{"compound": "a free-standing (011) film of 8 cation layers cut from polar orthorhombic (Pca21) ZrO2", "system": "polar axis c, with 1 × (OH⁻ added on the positive face and H⁺ added on the negative face) per 38 Å² cell", "method": "r2SCAN on r2SCAN+rVV10 geometries", "remark": "not checked against measurements; rough, as the bare film leaves this phase", "energy change from the bare film (per pair of charges put on the faces, taking up H2O, negative if favorable) [eV]": -0.815}
{"compound": "a free-standing (001) film of 6 cation layers cut from polar orthorhombic (Pca21) HfO2", "system": "polar axis c, at -3% biaxial strain, with 1 × (OH⁻ added on the positive face and H⁺ added on the negative face) per 25 Å² cell", "method": "LDA on r2SCAN+rVV10 geometries", "remark": "not checked against measurements; rough, as the bare film leaves this phase", "energy change from the bare film (per pair of charges put on the faces, taking up H2O, negative if favorable) [eV]": -1.695}